Cu₃Pt₄ (space group R3) was studied in SevenNet-0 (machine-learned potential), where its formation energy equals -0.1 eV per atom.

PbCd5S6 (space group R3) was studied in PET-OMAD-S (machine-learned potential), where its formation energy equals -0.6 eV per atom.

Cd₂CuInS₄ (space group I-42m) was studied in rev-vdW-DF2, where its formation energy equals -0.7 eV per atom.

stannite Cu2HgSnSe4 (space group I-42m) was studied in SG4, where its formation energy equals -0.2 eV per atom.

Within PBEsol, As₃In₄P (space group Cm) is found to have a formation energy of -0.2 eV per atom.

C₂Ge₂Nb₃Sn (space group Pmm2) was studied in PBEsol, where its formation energy equals 0.4 eV per atom.

Within PET-OMAD-S (machine-learned potential), Lu₂PRu (space group Amm2) (remark: doubtful: it relaxed to a cell whose proportions differ from the given one's by over 8%) is found to have a formation energy of -0.9 eV per atom.

ISSc (space group R-3m) was studied in rev-vdW-DF2, where its formation energy equals -1.8 eV per atom.

Within r²SCAN, Al₄As₃Bi (space group P-43m) is found to have a formation energy of -0.4 eV per atom.

AgCaEuMg (space group F-43m) was studied in PET-OMat-S (machine-learned potential) (remark: not the ground state), where its formation energy equals -0.2 eV per atom.

Within SevenNet-l3i5 (machine-learned potential), BaScSn (space group P4/nmm) (remark: doubtful: it relaxed to a cell whose proportions differ from the given one's by over 8%) is found to have a formation energy of -0.6 eV per atom.

Within PBEsol+D3(BJ), Ga₄Pb (space group I4/m) is found to have a formation energy of 0.0 eV per atom.

NaSe₂Y (space group P-3m1) was studied in LDA, where its formation energy equals -1.7 eV per atom.

Within PET-OMat-S (machine-learned potential), WMoAl10 (space group P312) is found to have a formation energy of -0.2 eV per atom.

Within LAK, AuPd₃ (space group I4/mmm) is found to have a formation energy of -0.1 eV per atom.

TaAlSn (space group Imma) was studied in WC, where its formation energy equals 0.1 eV per atom.